{"compound": "isolated neutral Kr–Ir diatomic system", "system": "most stable electronic state found within the spin-unrestricted approach", "method": "scalar-relativistic r2SCAN", "S² expectation value at an internuclear distance of 1.4 Å": 0.76, "S² expectation value at an internuclear distance of 1.5 Å": 0.76, "S² expectation value at an internuclear distance of 1.6 Å": 0.76, "S² expectation value at an internuclear distance of 1.8 Å": 0.76, "S² expectation value at an internuclear distance of 2 Å": 0.76, "S² expectation value at an internuclear distance of 2.2 Å": 0.80}
{"compound": "amorphous In-Zn oxide (In:Zn = 1:3)", "system": "O atom (bonded to 2 In and 2 Zn; 3.77 Å from the defect) at an O vacancy (charge +2; the missing O was bonded to 1 In and 3 Zn; nearest metals Zn at 1.9 Å, In at 2.6 Å, Zn at 2.7 Å, Zn at 2.7 Å and Zn at 3.1 Å)", "method": "HSE06 on r2SCAN geometries", "remark": "such values missed their lab check; a learned potential made the glass", "C_Q(¹⁷O) [MHz]": 2.38}
{"compound": "dissociative electron attachment to gas-phase POBr3 yielding PBr3⁻ + O", "method": "PBE0-D3(BJ)//ωB97X-D3(BJ)", "remark": "not checked against measurements", "0 K thermochemical threshold energy [eV]": 3.25}
{"compound": "NiSi2", "system": "A step (close-packed, with a square microfacet) on the (111) surface, fluorite structure, unreconstructed, terrace ending in a whole Si-Ni-Si layer, one layer high, from the vicinal (335) surface with terraces 12.1 Å wide, lowest-energy edge termination in PBEsol at midway chemical potentials, whose least coordinated atom is Si with 5 neighbours, stoichiometric", "method": "LDA on rescaled PBEsol geometries", "remark": "the same calculation in r2SCAN+rVV10 missed its lab check", "step energy per repeat unit along the edge [meV]": 784, "formation energy per unit length of step edge [meV/Å]": 206.9}
{"compound": "elementary step CH2CCHC* + * → CHCCHC* + H* on Ru(10-15)", "method": "optB88-vdW//rev-vdW-DF2", "remark": "the same calculation in rev-vdW-DF2 missed its lab check", "barrier height from the adsorbed reactant to the transition state [eV]": 0.93}
{"compound": "SiI4 on α-cristobalite SiO2(101) with 4.9 single silanols per nm²", "system": "molecular adsorption, coverage 0.61 nm⁻²", "method": "r2SCAN+rVV10", "net Bader charge of the adsorbate [e]": 0.09, "ΔE_vac on adsorption [eV]": -0.29}
{"compound": "amorphous AlOF", "system": "ligand transfer F* + AlCl(CH3)2 → CH3* + AlFCl(CH3), which hands CH3 to a top Al atom (originally bonded to 4 F and 2 O), in-plane supercell area: 1.39 nm2", "method": "HSE06-D3(BJ)//r2SCAN+rVV10", "remark": "not checked against measurements; one site of one small amorphous model; other bonds change too; the starting site has a lower form", "adsorption energy before reaction (negative if bound) [eV]": -1.78}
{"compound": "ZnGaInO4", "space_group": "P2/m", "system": "interstitial N atom, Ga and Zn ordered in rows, charge +1, spin 1, about Cs symmetry, nucleus: N with 1 O at 1.24 Å and 2 In at 2.26 Å, part of the defect and with the most spin", "method": "r2SCAN on HSE06 geometries", "remark": "this charge is never the stable one", "e²Qq/h (¹⁴N) [MHz]": 1.78, "spin-up minus spin-down electron count in the atom's Voronoi cell [electrons]": 1.169}
{"compound": "gas-phase dissociative electron attachment e⁻ + Si(NMe2)(OMe)3 → Si(NMe2)(OMe)2⁻ + OCH3", "method": "r2SCAN-D4//ωB97X-D3(BJ)", "remark": "not checked against measurements", "0 K thermochemical threshold energy [eV]": 3.78}
{"compound": "zinc-blende InAs", "system": "Bi-for-As substitution, Δμ_i = 0 for all elements, relative to the elemental phases", "method": "r2SCAN+rVV10 with HSE06 band edges", "remark": "not checked against measurements", "formation energy with the Fermi level at midgap [eV]": 0.97, "stable charge state q at midgap E_F [e]": 0.00}
{"compound": "beta-Ga2O3", "system": "Co-for-Ga substitution, charge +1, spin 1/2, on the Ga site with 6 O at a mean 2.00 Å, about Cs symmetry, nucleus: Ga with 6 O at 1.92 to 2.13 Å, 3.09 Å from the atom with the most spin, mean of 2 alike", "method": "PBEsol on HSE06 geometries", "remark": "the isotropic part lacks core polarization", "⁶⁹Ga isotropic hyperfine coupling [MHz]": 5.60, "axial hyperfine coupling constant b of ⁶⁹Ga (with A∥ = a + 2b) [MHz]": 0.88}
{"compound": "aqueous oxidation of the Si-Si bond of Si(OH)3-SiH3 (a cluster model of silicon) by peracetic acid with HF", "system": "multi-step oxidation pathway, 3 extra explicit waters, 1 mol L⁻¹ pre-associated etchant", "method": "PBE0-D3(BJ)/SMD//B3LYP-D4", "remark": "this method missed its lab check; the change with temperature is unreliable", "log10 k (Eyring, per bond, k in s⁻¹, 80 °C, 1 M preassociated etchant)": 1.1}
{"compound": "MoSi2 (C11b) (211) twin boundary with Si on Mo sites", "system": "antisite atoms at a planar density of 1 per 0.85 nm²", "method": "DFT (PBEsol)", "remark": "not checked against measurements; the antisite atom relaxes over 1 Å off that site", "segregation energy at the most stable site, relative to a substitutional site in bulk MoSi2 (negative = favorable segregation) [eV]": -2.39}
{"compound": "diamond cubic Si", "system": "S on a lattice site, [defect] = 1×10²⁰ cm⁻³, q = +2, ignoring scattering from mobile carriers", "method": "r2SCAN + T-matrix and Boltzmann transport", "remark": "this method missed its lab check on dopants that give free carriers", "relative lowering of the 300 K lattice thermal conductivity [%]": 25, "300 K thermal resistivity rise due to defects [m K/kW]": 2.0}
{"compound": "solid Mo(C5H12N2S)2(CO)4 (C5H12N2S has SMILES CN(C)C(=S)N(C)C)", "system": "molecular crystal, space group P-1, Z = 2 in the primitive cell", "method": "r2SCAN+rVV10//rev-vdW-DF2", "remark": "the same calculation in rev-vdW-DF2 missed its lab check on differences between like compounds", "ΔE_sub (static, no vibrations) [kJ mol⁻¹]": 185.0, "heat of sublimation at 298 K (approximated as static energy − 2RT) [kJ mol⁻¹]": 180.1}
{"compound": "gas-phase reaction Al(CH2CHCH2)I2 → Al(CH2CHCH2)I + I", "method": "a collision-limit estimate on CCSD(T)//PBE0-D3(BJ) with Lindemann falloff", "remark": "not checked against measurements", "log10 of the upper-bound first-order rate constant (s⁻¹) at 300 °C under 100 Pa of N2": -13.7}
{"compound": "isolated Rh adatom at the B-type step (triangular microfacet) on Cu(111)", "method": "transition-state theory on RPBE with r2SCAN+rVV10's prefactor", "remark": "the same calculation in r2SCAN+rVV10 missed its lab check on barriers; the adatom is metastable, as it's lower once it enters or rearranges the surface", "edge-diffusion jump rate per path along the base of the step at 25 °C [s⁻¹]": 880000, "edge-diffusion jump rate per path along the base of the step at 100 °C [s⁻¹]": 1.7e+07, "edge-diffusion jump rate per path along the base of the step at 250 °C [s⁻¹]": 5e+08, "edge-diffusion jump rate per path along the base of the step at 400 °C [s⁻¹]": 3.3e+09}
{"compound": "β-Si3N4(0001) with 6.0 NH2 and 6.0 NH per nm²", "system": "Si atom (in C3H7Cl2Si; bonded to C and 2 Cl, and to N of the surface) of the adsorbed product of the step N-H* + Si(nPr)Cl3 → N-Si(nPr)Cl2* + HCl, coverage 0.67 per nm²", "method": "PBEsol ΔSCF on r2SCAN+rVV10 geometries", "remark": "not checked against measurements; the product may have lower forms", "core-level Si 2p3/2 binding-energy shift (relative to Si bonded to C and 3 Cl in gaseous Si(nPr)Cl3) [eV]": -2.58}
{"compound": "3C-SiC", "system": "carbon–silicon divacancy, 3C polytype, charge 0, spin 1, about C3v symmetry, nucleus: Si with 4 C at 1.88 to 1.89 Å, 4.65 Å from the atom with the most spin, mean of 3 alike", "method": "r2SCAN on HSE06 geometries", "spin-up minus spin-down electron count in the atom's Voronoi cell [electrons]": 0.004}
{"compound": "As dangling bond (backed by one As, one Ga and one In) with added F near the interface of Al2O3 on As-terminated In0.5Ga0.5As(001)", "system": "0.9 Å into the In0.5Ga0.5As from its upper (001) interface with Al2O3, arsenic-terminated (interface 1)", "method": "hybrid DFT (HSE06)", "remark": "one site in one model; the site was built around H, so may be tight; a lower structure may be missing; the passivant doesn't stay bonded at the defect; the defect moves or rebonds away from this site; not checked against measurements", "fluorine binding energy (positive when bound, relative to the free atom) for a charge-conserving reaction at q = -1 [eV]": 5.11, "BE w.r.t. free F atom (positive = bound, midgap E_F in In0.5Ga0.5As) [eV]": 5.11, "binding energy relative to an isolated F atom with the Fermi level at the conduction band minimum of In0.5Ga0.5As (positive = bound) [eV]": 5.28}
{"compound": "initially bare Mo(110), after adsorbing 7.2 Br per nm²", "system": "0.84 nm² cell", "method": "RPBE//r2SCAN+rVV10", "remark": "r2SCAN+rVV10 missed its lab check on level shifts", "work function Φ [eV]": 4.12, "work function change relative to the unmodified surface [eV]": -0.26}
{"compound": "NH2 on the bare RuAl(110) surface", "system": "molecular adsorption, coverage 1.00 nm⁻²", "method": "r2SCAN+rVV10", "remark": "this method missed its lab check", "adsorption energy, negative when adsorption is favourable [eV]": -3.21}
{"compound": "EI fragmentation Ru(CO)2(N2) + e⁻ → [CO]⁺ + Ru(CO)(N2) + 2e⁻ (gas phase)", "method": "PBE0-D3(BJ)//ωB97X-D3(BJ)", "remark": "not checked against measurements", "0 K thermochemical threshold energy [eV]": 15.78}
{"compound": "gas-phase reaction SnEt2 → SnHEt + C2H4", "method": "PBE0-D3(BJ)", "remark": "not checked against measurements; the saddle lies below the separated products", "ΔH‡ (298 K), one step [kJ mol⁻¹]": 80.9, "one-step activation entropy at 298 K and 1 bar [J/(mol K)]": -9}
{"compound": "second transition state (TS2) on the pathway in which HF2⁻ attacks SiH2(OH)-GeH3 (a cluster representing SiGe) in water and breaks its Si–Ge bond", "system": "3 further explicit waters, etchant at 1 mol/L, associative path; at this point: Si-Ge breaks", "method": "B3LYP-D4/C-PCM", "silicon–germanium separation along the bond to the leaving group [Å]": 3.132, "magnitude of the unstable-mode frequency [cm-1]": 59}
{"compound": "fourth transition state in the aqueous cleavage of the Hf-O bond of Hf(OH)3-OZr(OH)3 (a cluster model of doped or mixed HfO2) by HF2⁻", "system": "3 further explicit waters, etchant at 1 mol/L, a path on which the metal first binds the new group; at this point: Hf-O breaks", "method": "ωB97M-V/SMD//B3LYP-D4", "Wiberg bond index (WBI) for the Hf-O bond to the departing group": 0.06, "partial charge on the central Hf from IAO population analysis [e]": 1.83, "intrinsic atomic orbital (IAO) charge of the departing oxygen [e]": -0.88}
{"compound": "Rh", "space_group": "Fm-3m", "system": "freestanding 0.98-nm-diameter nanowire oriented along the [100] direction, 21 atoms/cell, 300 K, I ∥ wire axis", "method": "PBEsol + non-self-consistent spin-orbit coupling on rescaled r2SCAN geometries", "remark": "not checked against measurements; functionals differ widely on its moments", "ballistic Landauer conductance [G₀]": 8.48, "ballistic conductance per unit cross-sectional area [×10¹⁵ S/m²]": 0.876, "conductance per unit cross section relative to bulk in the ballistic limit": 0.373, "electrical conductivity normalized to the bulk value for the same constant relaxation time": 0.124}
{"compound": "the reaction CHNH* → CNH* + H* on Si-terminated CoSi2(111)", "method": "r2SCAN+rVV10//rev-vdW-DF2", "remark": "not checked against measurements", "reaction energy relative to isolated adsorbed species, without coadsorbate interactions [eV]": 0.55}
{"compound": "am-Al2O3 with a surface OH concentration of 7.2 per nm²", "system": "C atom (bonded to 2 H and 2 C; C-C 1.52 to 1.53 Å) of intact adsorbed butanal, at a coverage of 0.90/nm²", "method": "r2SCAN ΔSCF on r2SCAN+rVV10 geometries", "remark": "not checked against measurements; one small patch, and a learned potential made the glass; the surface is metastable, as it has a lower form", "core-level C 1s binding-energy shift (relative to C bonded to 2 H and 2 C in gaseous butanal, 1.52 and 1.52 Å from its heavy neighbours) [eV]": 0.24, "initial-state part of the C 1s shift (relative to C bonded to 2 H and 2 C in gaseous butanal, 1.52 and 1.52 Å from its heavy neighbours) [eV]": 0.97, "final-state (screening) part of the C 1s shift (relative to C bonded to 2 H and 2 C in gaseous butanal, 1.52 and 1.52 Å from its heavy neighbours) [eV]": -0.73}
{"compound": "180° ferroelectric domain wall parallel to (100) in the polar orthorhombic (Pca2_1) phase of ZrO2", "system": "tetragonal distortion pattern preserved, polar layers aligned, strain perpendicular to the polar axis of +1.5% along a and 0% along b", "method": "r2SCAN+rVV10", "mean bond length d_av of Zr away from the domain wall [Å]": 2.168, "avg. Zr bond length, DW region [Å]": 2.166, "average Zr bond length at the saddle point of domain-wall motion [Å]": 2.178}
{"compound": "reaction (EtCp)* → cyclo[C(CHCH3)CHCHCHCH]* + H* on Ni-terminated δ-Ni2Si(100) (axes b < a < c)", "method": "optB88-vdW//rev-vdW-DF2", "remark": "not checked against measurements", "reaction energy relative to isolated adsorbed species, without coadsorbate interactions [eV]": 0.04}
{"compound": "aqueous Si(OH)2F-OSiH3 + H2F3⁻ reaction (Si–O cleavage, SiO2 cluster model)", "system": "plus 3 explicit H2O, etchant conc. 1 M, proceeding associatively", "method": "PBE0-D3(BJ)/SMD//B3LYP-D4", "remark": "this method missed its lab check", "relative Gibbs energy of the pre-reactive complex (25 °C, separated reactants as zero) [kJ mol⁻¹]": 5.2, "free energy of the Si–F bond-forming transition state TS1 relative to the isolated reactants at 25 °C [kJ mol⁻¹]": 36.5, "Gibbs free energy of the intermediate (adduct) relative to the separated reactants at 25 °C [kJ mol⁻¹]": 9.6, "Gibbs free energy of TS2 (Si–O bond cleavage with 2 H transfers) relative to the separated reactants at 25 °C [kJ mol⁻¹]": 35.9, "ΔG_PC relative to isolated reactants (T = 25 °C) [kJ mol⁻¹]": 5.9}